PBE0-D3(BJ) run on gas-phase reaction PH2(OSiMe3) → PH + SiMe3(OH) (remark: not checked against measurements; the products need a change of spin) finished: single-step enthalpy barrier at 298 K = 264.0 kJ/mol, entropy of activation at 298 K and 1 bar (one step) = 2 J/(mol K)
ωB97M-V//PBE0-D3(BJ) run on gas-phase reaction TiCl3(NHiPr) → TiCl3(NH2) + propene (remark: not checked against measurements) finished: single-step enthalpy barrier at 298 K = 267.3 kJ/mol, Δ‡G (one step, 298 K, 1 bar) = 263 kJ/mol, Δ‡G (one step, 500 K, 1 bar) = 260 kJ/mol, Δ‡G (one step, 700 K, 1 bar) = 256 kJ/mol